DFT (PBEsol) predicts that MgAgCl3 in #11 has a computed E_gap of 2.75 eV. GLLB-SC predicts that Al3AuO6 in #2 has a computed E_gap of 3.17 eV.